Relaxed structures from a DFT study of interstitial H near the interface of Si3N4 on Si(111)

They can include metastable forms and reference structures, such as a clean host or a free molecule. Learned potentials proposed many of the starting structures, and made any amorphous part.

A periodic cell (H26N83Si172, charge -1), relaxed in r2SCAN:
281
Lattice="11.5491 0 0 0 13.3358 0 -0.9832 0.6514 26.3475" pbc="T T T"
Si 7.253 6.688 0.225
Si 1.621 3.415 0.491
Si 11.104 6.686 0.46
Si 3.593 6.926 0.58
Si 11.243 0.337 0.743
Si 5.292 3.65 0.706
Si 1.794 10.189 0.667
Si 3.508 0.215 0.787
Si 5.728 10.219 0.761
Si 9.359 3.43 0.981
Si 9.311 10.259 0.982
Si 7.503 0.207 1.157
Si 1.615 5.719 1.172
Si 11.312 9.011 1.265
Si 9.201 5.739 1.486
Si 5.458 5.818 1.526
Si 7.488 8.893 1.547
Si 3.702 9.113 1.456
Si 1.588 12.413 1.495
Si 3.501 2.421 1.566
Si 7.276 2.506 1.589
Si 5.475 12.427 1.553
Si 11.331 2.446 1.709
Si 9.454 12.453 1.809
Si 1.661 5.723 3.657
Si 11.327 9.041 3.724
Si 9.324 5.763 3.84
Si 3.647 9.081 3.817
Si 3.562 2.43 3.913
Si 7.393 2.459 3.931
Si 5.512 5.785 3.88
Si 7.465 9.075 3.888
Si 1.638 12.427 3.867
Si 5.493 12.447 3.896
Si 11.31 2.426 4.018
Si 9.435 12.433 4.091
Si 1.697 7.935 4.534
Si 3.564 4.663 4.629
Si 11.287 4.682 4.62
Si 9.402 7.975 4.632
Si 3.58 11.3 4.613
Si 1.674 1.295 4.74
Si 5.491 1.327 4.706
Si 9.338 1.346 4.747
Si 7.422 4.667 4.698
Si 5.535 7.991 4.693
Si 11.338 11.24 4.688
Si 7.428 11.318 4.661
Si 1.701 7.932 6.93
Si -0.26 4.641 6.996
Si 3.589 4.628 7.016
Si 7.45 4.644 7.043
Si 5.518 7.978 7.04
Si 9.393 7.957 6.991
Si -0.225 11.294 7.027
Si 3.6 11.3 6.956
Si 7.421 11.327 7.015
Si 1.684 1.298 7.085
Si 5.52 1.318 7.057
Si 9.345 1.315 7.096
Si 1.698 10.166 7.718
Si 9.36 10.195 7.716
Si -0.257 0.202 7.841
Si 1.65 3.539 7.838
Si -0.225 6.848 7.767
Si 3.607 6.831 7.811
Si 7.444 6.864 7.796
Si 5.505 10.21 7.808
Si 3.617 13.495 7.797
Si 7.413 0.195 7.889
Si 5.535 3.541 7.856
Si 9.364 3.53 7.863
Si 1.701 10.191 10.04
Si 9.363 10.191 10.036
Si -0.218 6.829 10.112
Si 7.427 6.842 10.143
Si 3.641 13.478 10.13
Si 1.65 3.534 10.218
Si 5.577 3.527 10.245
Si 9.355 3.496 10.241
Si 3.635 6.797 10.178
Si 5.505 10.203 10.169
Si -0.247 13.565 10.212
Si 7.41 13.508 10.275
Si -0.24 9.089 10.717
Si 3.617 2.374 10.828
Si 3.568 9.037 10.842
Si 7.456 9.078 10.842
Si 9.367 5.753 10.878
Si 1.702 12.406 10.875
Si 9.381 12.379 10.886
Si 1.693 5.764 11.018
Si -0.272 2.455 11.119
Si 5.56 5.736 11.114
Si 5.482 12.376 11.119
Si 7.455 2.369 11.174
Si -0.26 9.085 13.003
Si 3.614 2.355 13.124
Si 9.37 5.812 13.197
Si 3.491 9.049 13.153
Si 7.413 9.086 13.159
Si 9.396 12.347 13.207
Si 1.686 12.453 13.211
Si 1.789 5.807 13.406
Si 7.482 2.315 13.648
Si -0.286 2.575 13.555
Si 5.61 5.735 13.562
Si 5.415 12.322 13.557
Si 9.38 8.054 13.878
Si -0.184 11.255 13.89
Si 1.674 1.365 14.026
Si 5.449 8.091 14.003
Si 7.465 11.25 14.026
Si 3.655 4.479 14.091
Si 1.544 8.064 14.078
Si -0.24 5.038 14.21
Si 3.402 11.125 14.178
Si 9.549 1.067 14.298
Si 5.326 1.216 14.336
Si 7.655 4.659 14.35
H 7.652 11.043 15.495
N 9.698 8.228 15.595
N 5.402 8.696 15.626
N 0.167 11.223 15.629
N 1.959 1.445 15.736
N 3.54 3.868 15.691
H 7.109 2.125 15.789
N -0.528 5.87 15.83
N 1.054 8.43 15.801
N 3.015 10.454 15.819
N 9.865 13.582 15.856
N 8.121 4.796 16.045
H 9.383 9.116 15.977
N 4.787 1.226 16.068
H 6.156 8.354 16.219
Si 3.348 2.231 16.312
Si -0.407 7.615 16.317
Si 1.345 10.106 16.327
H 1.542 0.766 16.378
Si 4.315 9.567 16.63
H -0.268 3.162 16.669
Si 9.747 4.995 16.655
Si -0.567 12.394 16.663
N 7.175 2.227 16.801
N 10.309 3.374 16.859
Si 8.777 13.35 17.192
Si 7.129 3.919 17.26
Si 4.044 4.38 17.277
N 7.056 12.996 17.26
Si 5.957 1.137 17.373
N 5.652 4.594 17.495
H 3.242 7.62 17.507
H 8.219 7.84 17.536
H 3.533 12.418 17.577
H 2.015 5.422 17.662
N 5.234 10.563 17.676
N 9.684 11.893 17.656
N 0.665 13.051 17.738
N 3.672 8.497 17.792
N 3.265 2.86 17.891
N 2.956 5.52 18.03
N 10.863 8.149 18.047
N 1.012 10.396 18.026
Si 6.629 11.49 18.035
H 0.326 0.551 18.21
N 9.609 5.791 18.177
Si 9.675 2.693 18.289
N 9.402 1.022 18.43
Si 9.304 7.416 18.411
N 7.867 10.343 18.524
N 3.238 12.152 18.511
N 8.198 3.589 18.635
Si 1.573 11.932 18.718
N 5.147 1.416 19.015
H 10.072 5.344 18.961
Si 0.11 9.329 19.043
Si 9.261 11.198 19.132
H 0.178 3.488 19.174
Si 4.471 11.145 19.18
Si 4.457 8.365 19.299
N -0.567 2.854 19.439
N 6.15 8.097 19.357
H 7.351 1.051 19.541
Si 3.771 2.534 19.451
N 5.906 12.055 19.479
Si 3.095 5.561 19.742
Si 7.362 9.238 19.677
Si 8.711 0.646 19.942
H 1.652 1.7 19.924
N 8.499 7.763 19.996
N 10.366 10.147 20.002
N 3.732 7.106 20.146
Si 7.816 4.157 20.168
Si 5.602 13.568 20.174
N 4.08 4.138 20.256
N 6.628 5.391 20.272
N 4.147 9.8 20.262
N 8.61 12.308 20.307
N 1.205 8.987 20.356
N 1.525 11.957 20.449
N 2.457 1.951 20.494
N 1.543 6.094 20.522
Si 6.846 6.993 20.461
Si 2.224 7.672 20.832
H 9.096 7.868 20.825
N 9.318 4.498 20.914
Si 10.402 3.126 21.017
N 9.192 1.787 21.155
N 6.796 3.212 21.218
Si 5.525 4.385 21.207
N 7.216 9.92 21.212
N 4.393 12.939 21.27
Si 1.381 10.476 21.379
N 6.593 0.629 21.57
Si 2.79 12.498 21.629
Si 7.755 11.531 21.718
N 0.372 3.895 21.779
Si 10.233 10.094 21.782
Si 0.688 5.558 21.896
Si 7.632 1.938 21.973
Si 3.79 9.631 22.041
N 6.543 7.335 22.125
Si 2.094 1.944 22.212
N 2.763 10.92 22.34
N 2.75 8.241 22.377
Si 9.457 5.021 22.503
N -0.816 6.195 22.505
Si 6.62 8.953 22.546
N 0.167 10.434 22.521
N 9.14 11.158 22.596
Si 5.512 13.117 22.582
N 9.629 8.687 22.741
N 5.197 4.963 22.837
N 2.446 13.66 22.779
N 6.551 11.869 23.021
H 2.627 5.476 23.107
N 5.102 9.543 23.061
N 0.622 1.907 23.194
N 3.353 2.681 23.242
N 8.082 5.477 23.28
N 1.703 5.874 23.276
N 9.978 3.585 23.372
Si 6.479 6.074 23.363
Si 0.129 3.516 23.486
Si 10.497 7.462 23.64
N 7.837 1.885 23.666
Si 1.985 7.535 23.781
Si 8.926 9.906 23.785
Si 3.32 1.067 24.036
Si 4.409 3.849 23.994
N 4.986 13.902 24.014
N 0.435 8.203 24.12
N 7.316 9.508 24.072
Si 5.968 10.623 24.094
Si 0.209 9.94 24.184
Si 6.379 1.526 24.563
Si 9.152 2.657 24.579
Si 0.606 1.705 24.906
N 5.628 2.989 24.857
N 10.186 10.16 24.904
Si 8.356 5.677 24.979
H 3.917 7.9 25.03
H 2.061 11.159 24.987
N 6.731 6.352 25.099
N 9.685 6.865 25.105
N 0.649 3.49 25.161
H 6.302 3.672 25.202
N 2.942 7.643 25.186
H 3.357 5.557 25.302
N 1.148 10.829 25.274
H 10.135 11.084 25.317
H 5.016 12.24 25.252
N 2.186 0.998 25.391
N 10.375 1.46 25.351
N 3.88 4.692 25.378
N 5.106 11.235 25.41
N 8.58 4.016 25.578
H 7.667 13.312 25.618
H 5.445 8.29 25.713
N 7.081 0.763 25.87
H 8.12 11.251 25.879

A periodic cell (H26N83Si172, net moment 1 μB), relaxed in r2SCAN:
281
Lattice="11.5491 0 0 0 13.3358 0 -0.9832 0.6514 26.3475" pbc="T T T"
Si 7.304 6.393 0.223
Si 11.097 6.704 0.427
Si 1.61 3.431 0.475
Si 3.597 6.953 0.555
Si 5.254 3.611 0.689
Si 1.783 10.207 0.657
Si 3.485 0.225 0.788
Si 11.244 0.383 0.75
Si 5.678 10.272 0.765
Si 9.324 3.447 0.974
Si 9.368 10.328 0.989
Si 7.5 0.219 1.152
Si 1.615 5.734 1.157
Si 11.319 9.017 1.265
Si 5.411 5.776 1.514
Si 9.225 5.777 1.518
Si 3.69 9.128 1.462
Si 1.573 12.428 1.506
Si 3.463 2.42 1.575
Si 7.251 2.514 1.591
Si 5.457 12.471 1.563
Si 11.318 2.5 1.714
Si 7.489 9.236 1.767
Si 9.468 12.515 1.827
Si 1.656 5.743 3.651
Si 11.323 9.06 3.729
Si 3.635 9.102 3.825
Si 3.552 2.447 3.919
Si 7.383 2.468 3.934
Si 5.511 5.798 3.877
Si 9.312 5.783 3.876
Si 1.63 12.444 3.875
Si 5.48 12.467 3.909
Si 11.302 2.447 4.024
Si 7.452 9.128 4.053
Si 9.434 12.454 4.109
Si 1.689 7.95 4.541
Si 3.557 4.682 4.629
Si 11.287 4.702 4.628
Si 3.569 11.319 4.624
Si 1.664 1.312 4.747
Si 5.479 1.346 4.717
Si 7.409 4.674 4.707
Si 5.505 7.999 4.717
Si 9.412 7.994 4.666
Si 11.334 11.257 4.701
Si 7.418 11.385 4.728
Si 9.331 1.368 4.758
Si 1.693 7.946 6.939
Si 3.58 4.645 7.019
Si 11.282 4.66 7.004
Si 9.39 7.972 7.02
Si -0.233 11.308 7.039
Si 3.591 11.314 6.966
Si 1.674 1.312 7.092
Si 5.51 1.334 7.069
Si 9.337 1.333 7.108
Si 7.439 4.658 7.053
Si 5.502 7.988 7.061
Si 7.412 11.364 7.068
Si 1.69 10.178 7.726
Si 9.353 10.214 7.732
Si -0.266 0.216 7.849
Si 1.643 3.553 7.841
Si 3.593 6.842 7.825
Si -0.227 6.861 7.783
Si 7.434 6.876 7.805
Si 5.494 10.225 7.821
Si 3.607 13.509 7.804
Si 7.404 0.229 7.92
Si 9.357 3.547 7.869
Si 5.524 3.557 7.863
Si 1.693 10.199 10.048
Si -0.224 6.837 10.126
Si 9.355 10.201 10.051
Si 3.632 13.486 10.136
Si 1.641 3.543 10.222
Si 9.346 3.506 10.247
Si 3.624 6.804 10.189
Si 7.418 6.85 10.152
Si 5.495 10.211 10.18
Si -0.256 13.573 10.219
Si 5.567 3.537 10.252
Si 7.401 13.525 10.298
Si -0.247 9.097 10.724
Si 3.607 2.381 10.828
Si 3.558 9.044 10.848
Si 7.447 9.085 10.848
Si 9.358 5.762 10.882
Si 1.693 12.414 10.878
Si 9.372 12.389 10.893
Si 1.685 5.769 11.028
Si -0.281 2.463 11.121
Si 5.55 5.743 11.121
Si 5.472 12.384 11.126
Si 7.446 2.384 11.184
Si -0.269 9.084 13.009
Si 3.605 2.354 13.123
Si 9.361 5.813 13.199
Si 3.482 9.05 13.158
Si 7.404 9.087 13.165
Si 9.388 12.348 13.213
Si 1.677 12.453 13.213
Si 1.782 5.806 13.412
Si -0.296 2.578 13.555
Si 5.6 5.736 13.566
Si 5.406 12.322 13.561
Si 7.473 2.319 13.652
Si 9.371 8.054 13.881
Si -0.192 11.254 13.891
Si 1.663 1.364 14.021
Si 5.44 8.09 14.005
Si 7.456 11.251 14.029
Si 3.647 4.476 14.091
Si 1.536 8.062 14.079
Si -0.248 5.036 14.206
Si 3.394 11.126 14.181
Si 9.541 1.068 14.298
Si 5.317 1.215 14.333
Si 7.644 4.659 14.348
H 7.643 11.043 15.498
N 9.69 8.225 15.597
N 5.392 8.692 15.629
N 0.161 11.22 15.629
N 1.946 1.438 15.732
N 3.533 3.857 15.688
H 7.101 2.108 15.783
N -0.536 5.865 15.826
N 1.046 8.425 15.802
N 3.007 10.452 15.821
N 9.856 13.575 15.854
N 8.109 4.792 16.043
H 9.379 9.114 15.979
N 4.777 1.217 16.066
H 6.147 8.349 16.221
Si 3.336 2.22 16.307
Si -0.415 7.609 16.315
Si 1.337 10.101 16.326
H 1.535 0.752 16.369
H -0.277 3.154 16.649
Si 9.737 4.988 16.647
Si 4.304 9.561 16.63
Si -0.574 12.389 16.662
N 7.169 2.212 16.796
N 10.299 3.364 16.84
Si 8.766 13.337 17.185
Si 7.121 3.906 17.252
Si 4.036 4.365 17.274
N 7.045 12.984 17.262
Si 5.947 1.125 17.369
N 5.644 4.576 17.5
H 3.228 7.616 17.504
H 8.207 7.823 17.532
N 9.674 11.88 17.65
H 3.527 12.408 17.583
H 2.009 5.414 17.652
N 5.225 10.551 17.681
N 0.657 13.042 17.741
N 3.659 8.491 17.792
N 3.252 2.845 17.887
N 2.949 5.508 18.023
N 10.855 8.137 18.047
N 1.004 10.388 18.026
Si 6.621 11.478 18.037
H 0.328 0.55 18.206
N 9.602 5.778 18.173
Si 9.669 2.677 18.267
N 9.394 1.008 18.423
Si 9.295 7.403 18.405
N 7.859 10.331 18.524
N 3.231 12.143 18.517
N 8.196 3.573 18.622
Si 1.564 11.923 18.718
H 10.107 5.346 18.939
N 5.139 1.402 19.013
Si 0.102 9.319 19.038
H 0.182 3.469 19.139
Si 9.254 11.186 19.125
Si 4.464 11.133 19.182
N 6.141 8.083 19.349
Si 4.449 8.353 19.294
Si 3.759 2.513 19.442
N -0.561 2.836 19.41
H 7.348 1.044 19.548
N 5.901 12.04 19.487
Si 3.09 5.547 19.733
Si 7.353 9.224 19.673
Si 8.711 0.632 19.935
H 1.637 1.691 19.921
N 8.488 7.749 19.992
N 10.359 10.136 19.998
N 3.726 7.092 20.142
N 4.069 4.118 20.245
Si 7.818 4.141 20.153
Si 5.597 13.557 20.174
N 6.627 5.374 20.266
N 4.144 9.785 20.267
N 8.603 12.295 20.303
Si 6.837 6.978 20.447
N 1.196 8.975 20.354
N 2.447 1.927 20.492
N 1.539 6.079 20.517
N 1.518 11.944 20.451
Si 2.218 7.66 20.82
H 9.086 7.854 20.82
N 9.324 4.477 20.895
Si 10.408 3.109 20.982
N 9.2 1.773 21.15
N 6.8 3.193 21.202
Si 5.519 4.355 21.179
N 7.198 9.902 21.212
N 4.385 12.934 21.273
Si 1.375 10.463 21.376
N 6.59 0.615 21.574
Si 2.783 12.484 21.627
Si 7.742 11.517 21.708
N 0.363 3.882 21.771
Si 10.226 10.086 21.773
Si 0.69 5.544 21.889
Si 7.635 1.924 21.963
Si 3.783 9.618 22.038
N 6.525 7.315 22.118
Si 2.086 1.919 22.208
N 2.757 10.906 22.342
N 2.74 8.229 22.369
Si 9.47 5.002 22.477
N -0.814 6.184 22.495
Si 6.604 8.933 22.543
N 0.158 10.419 22.519
N 9.127 11.143 22.591
Si 5.505 13.105 22.582
N 9.623 8.673 22.732
N 5.187 4.926 22.813
N 2.434 13.638 22.785
N 6.538 11.851 23.019
H 2.631 5.478 23.094
N 5.085 9.513 23.082
N 0.615 1.895 23.194
N 3.345 2.658 23.237
N 8.086 5.463 23.239
N 1.705 5.864 23.276
Si 6.469 6.021 23.311
N 9.975 3.59 23.387
Si 0.123 3.504 23.478
Si 10.489 7.451 23.624
N 7.832 1.881 23.661
Si 1.979 7.53 23.768
Si 8.915 9.889 23.774
Si 3.314 1.049 24.035
Si 4.398 3.825 23.979
N 4.981 13.885 24.02
N 0.425 8.189 24.129
N 7.307 9.487 24.069
Si 5.965 10.609 24.09
Si 0.195 9.931 24.179
Si 6.374 1.518 24.556
Si 9.148 2.647 24.573
Si 0.604 1.702 24.903
N 5.616 2.978 24.857
Si 8.361 5.636 24.928
N 10.17 10.152 24.901
H 3.905 7.993 24.963
H 2.026 11.192 24.961
N 6.696 6.23 25.055
N 9.654 6.856 25.088
N 0.649 3.487 25.155
H 6.289 3.666 25.191
N 2.961 7.672 25.164
H 3.309 5.518 25.288
N 1.132 10.829 25.267
H 10.123 11.089 25.283
H 5.044 12.23 25.252
N 2.178 0.991 25.393
N 10.369 1.463 25.354
N 3.863 4.673 25.363
N 5.121 11.224 25.422
N 8.57 4.008 25.576
H 7.673 13.317 25.623
N 7.079 0.764 25.868
H 8.086 11.253 25.892
H 6.1 8.467 26.18

A periodic cell (H26N83Si172, net moment 1 μB), relaxed in r2SCAN:
281
Lattice="11.5491 0 0 0 13.3358 0 -0.9832 0.6514 26.3475" pbc="T T T"
Si 11.1 6.714 0.433
Si 1.614 3.441 0.476
Si 3.592 6.979 0.569
Si 5.304 3.68 0.682
Si 1.768 10.234 0.656
Si 5.656 10.289 0.747
Si 3.496 0.262 0.793
Si 11.229 0.391 0.756
Si 9.317 3.455 0.961
Si 9.348 10.324 0.982
Si 7.495 0.236 1.147
Si 1.615 5.74 1.165
Si 7.39 6.952 1.18
Si 11.308 9.03 1.27
Si 3.67 9.153 1.466
Si 1.574 12.459 1.508
Si 3.495 2.475 1.569
Si 7.258 2.53 1.595
Si 9.319 5.734 1.628
Si 5.388 5.836 1.621
Si 5.457 12.483 1.558
Si 11.312 2.511 1.713
Si 7.454 9.185 1.73
Si 9.45 12.508 1.828
Si 1.655 5.744 3.673
Si 11.316 9.065 3.735
Si 3.628 9.108 3.83
Si 3.549 2.453 3.921
Si 7.38 2.48 3.941
Si 1.625 12.446 3.879
Si 5.479 12.474 3.908
Si 11.302 2.452 4.028
Si 5.462 5.786 3.965
Si 9.368 5.756 3.962
Si 7.441 9.146 4.045
Si 9.428 12.463 4.112
Si 1.684 7.955 4.547
Si 3.568 11.326 4.624
Si 1.662 1.312 4.745
Si 5.476 1.352 4.718
Si 3.523 4.665 4.69
Si 7.41 4.681 4.724
Si 11.323 4.684 4.697
Si 5.498 8.01 4.731
Si 9.403 7.999 4.667
Si 11.327 11.261 4.702
Si 7.416 11.393 4.737
Si 9.329 1.376 4.76
Si 1.69 7.948 6.944
Si 9.385 7.978 7.022
Si -0.237 11.31 7.04
Si 3.59 11.316 6.967
Si 1.673 1.313 7.095
Si 5.508 1.337 7.071
Si 9.335 1.336 7.111
Si -0.251 4.648 7.055
Si 3.564 4.636 7.065
Si 7.437 4.656 7.067
Si 5.498 7.995 7.073
Si 7.409 11.367 7.075
Si 1.688 10.181 7.726
Si 9.351 10.217 7.738
Si -0.268 0.218 7.849
Si 3.589 6.845 7.835
Si -0.231 6.864 7.789
Si 7.431 6.879 7.809
Si 5.49 10.231 7.829
Si 3.606 13.51 7.804
Si 7.402 0.231 7.923
Si 1.643 3.539 7.89
Si 9.355 3.544 7.884
Si 5.523 3.555 7.877
Si 1.692 10.2 10.047
Si -0.226 6.841 10.13
Si 9.353 10.202 10.055
Si 3.631 13.485 10.136
Si 3.623 6.807 10.196
Si 7.416 6.852 10.155
Si 5.494 10.213 10.185
Si -0.258 13.574 10.22
Si 1.641 3.535 10.255
Si 5.567 3.536 10.262
Si 9.345 3.505 10.258
Si 7.4 13.527 10.3
Si -0.248 9.1 10.726
Si 3.611 2.377 10.837
Si 9.357 5.763 10.884
Si 3.557 9.047 10.851
Si 7.445 9.086 10.851
Si 1.691 12.414 10.875
Si 9.37 12.39 10.895
Si 1.684 5.771 11.033
Si -0.286 2.46 11.134
Si 5.549 5.745 11.125
Si 5.472 12.386 11.128
Si 7.445 2.383 11.191
Si -0.268 9.086 13.008
Si 3.607 2.349 13.127
Si 9.362 5.814 13.199
Si 3.483 9.053 13.159
Si 7.404 9.087 13.167
Si 9.387 12.35 13.214
Si 1.674 12.451 13.207
Si 1.784 5.808 13.414
Si -0.298 2.576 13.562
Si 5.601 5.736 13.569
Si 5.407 12.323 13.562
Si 7.473 2.318 13.653
Si 9.372 8.054 13.878
Si -0.194 11.255 13.891
Si 1.661 1.359 14.016
Si 5.44 8.091 14.006
Si 7.456 11.251 14.031
Si 3.648 4.473 14.088
Si 1.538 8.064 14.078
Si -0.245 5.037 14.205
Si 3.393 11.13 14.177
Si 9.54 1.068 14.301
Si 5.32 1.214 14.333
Si 7.646 4.658 14.347
H 7.643 11.046 15.5
N 9.697 8.227 15.593
N 5.391 8.698 15.628
N 0.161 11.222 15.628
N 1.948 1.423 15.725
N 3.531 3.847 15.681
H 7.109 2.092 15.781
N -0.531 5.865 15.824
N 1.05 8.428 15.8
N 3.004 10.461 15.817
N 9.856 13.574 15.855
N 8.117 4.785 16.04
H 9.387 9.117 15.975
N 4.78 1.213 16.064
H 6.146 8.36 16.223
Si 3.334 2.209 16.297
Si -0.41 7.609 16.31
Si 1.337 10.105 16.325
H 1.531 0.744 16.366
H -0.261 3.155 16.644
Si 9.744 4.983 16.645
Si 4.3 9.568 16.625
Si -0.575 12.39 16.663
N 7.178 2.2 16.793
N 10.315 3.361 16.838
Si 7.129 3.895 17.244
Si 8.765 13.335 17.185
Si 4.036 4.352 17.266
N 7.045 12.982 17.262
Si 5.948 1.121 17.367
N 5.646 4.554 17.488
H 3.213 7.626 17.487
H 8.211 7.817 17.509
H 2.013 5.417 17.626
N 9.675 11.878 17.649
H 3.522 12.414 17.586
N 5.219 10.556 17.678
N 0.655 13.044 17.741
N 3.641 8.5 17.781
N 3.24 2.833 17.875
N 2.95 5.503 18.006
N 10.858 8.137 18.04
N 1.002 10.391 18.025
Si 6.618 11.479 18.035
H 0.328 0.552 18.207
N 9.608 5.778 18.168
Si 9.684 2.67 18.262
N 9.4 1.003 18.423
Si 9.297 7.404 18.387
N 7.858 10.333 18.515
N 3.228 12.146 18.521
N 8.214 3.568 18.61
Si 1.561 11.924 18.719
H 10.121 5.354 18.934
N 5.136 1.396 19.009
Si 0.102 9.317 19.035
H 0.195 3.46 19.137
Si 9.254 11.183 19.123
Si 4.461 11.135 19.18
N 6.134 8.086 19.3
Si 4.44 8.355 19.277
Si 3.746 2.498 19.428
N -0.545 2.822 19.408
N 5.899 12.038 19.487
H 7.353 1.042 19.551
Si 3.086 5.544 19.715
Si 7.344 9.224 19.656
Si 8.716 0.627 19.935
H 1.623 1.694 19.924
N 8.479 7.748 19.965
N 10.356 10.129 19.996
Si 7.838 4.139 20.137
N 3.724 7.09 20.126
N 4.063 4.105 20.207
N 6.633 5.362 20.231
Si 5.594 13.555 20.174
N 4.141 9.782 20.26
N 8.602 12.29 20.303
Si 6.827 6.972 20.386
N 1.196 8.971 20.351
N 2.439 1.917 20.491
N 1.544 6.07 20.514
N 1.512 11.943 20.453
Si 2.218 7.654 20.816
H 9.066 7.843 20.803
N 9.343 4.473 20.885
Si 10.419 3.099 20.978
N 9.209 1.767 21.149
Si 5.517 4.328 21.123
N 6.813 3.185 21.172
N 7.191 9.893 21.199
N 4.382 12.934 21.274
Si 1.37 10.46 21.376
N 6.585 0.618 21.575
Si 2.779 12.485 21.628
Si 7.737 11.504 21.702
N 0.376 3.873 21.777
Si 10.222 10.072 21.771
Si 0.712 5.536 21.896
Si 7.639 1.923 21.954
N 6.501 7.312 22.044
Si 3.778 9.615 22.03
Si 2.077 1.921 22.21
N 2.754 10.904 22.34
N 2.738 8.226 22.366
Si 9.494 5.006 22.466
N -0.786 6.178 22.506
Si 6.594 8.915 22.525
N 0.153 10.408 22.519
N 9.118 11.124 22.588
Si 5.503 13.103 22.582
N 5.175 4.895 22.743
N 9.621 8.657 22.727
N 2.433 13.64 22.788
N 6.533 11.843 23.011
H 2.663 5.498 23.081
N 5.08 9.502 23.07
N 0.607 1.888 23.202
N 3.334 2.663 23.243
N 8.111 5.503 23.193
Si 6.467 5.989 23.181
N 1.731 5.864 23.276
N 9.977 3.597 23.388
Si 0.121 3.5 23.483
Si 10.487 7.444 23.632
N 7.829 1.895 23.654
Si 1.984 7.532 23.774
Si 8.904 9.867 23.769
Si 3.311 1.053 24.037
Si 4.403 3.834 23.957
N 4.979 13.887 24.02
N 0.426 8.182 24.141
N 7.294 9.465 24.06
Si 5.959 10.595 24.079
Si 0.187 9.925 24.183
Si 6.371 1.526 24.548
Si 9.135 2.671 24.573
N 5.616 2.988 24.842
Si 0.597 1.705 24.912
Si 8.307 5.676 24.902
N 6.643 6.219 24.873
N 10.158 10.138 24.898
H 3.919 7.969 24.976
H 2.002 11.214 24.953
N 9.627 6.871 25.098
N 0.653 3.492 25.158
H 6.3 3.675 25.157
N 2.966 7.679 25.177
H 5.031 12.226 25.222
N 3.913 4.722 25.346
H 3.33 5.548 25.272
N 1.115 10.84 25.266
H 10.105 11.078 25.274
N 2.177 0.998 25.399
N 10.355 1.484 25.363
N 5.108 11.222 25.404
N 8.536 4.045 25.56
H 5.94 6.349 25.579
H 7.683 13.343 25.623
N 7.082 0.786 25.866
H 8.078 11.25 25.884
